{"formula": "ScZn2SbO6", "sg": "R3", "xc": "DFT (r2SCAN)", "static relative permittivity": 18.5}